bare θ-TaN(0001), ending in Ta, surface Ta atom (bonded to H and 3 N; level with the adsorbate-free surface's top heavy atom) beside reacted MeOH (split into CH3O (on Ta) and H (on Ta)), coverage 1.12 per nm² | r2SCAN on r2SCAN+rVV10 geometries (remark: the surface is metastable, as it has a lower form; other products may be lower) | ground-state Bader charge of Ta 0.97 e | net Bader charge of the core-ionized tantalum atom, core-hole charge included 0.33 e
bare Ta(110), surface Ta atom (bonded to 10 Ta, and to 6 C of the adsorbate; 0.2 Å above the adsorbate-free surface's top heavy atom) beside intact adsorbed aniline, coverage 0.81 per nm² | r2SCAN on r2SCAN+rVV10 geometries | ground-state Bader charge of Ta 0.53 e | net Bader charge of the core-ionized tantalum atom, core-hole charge included -0.15 e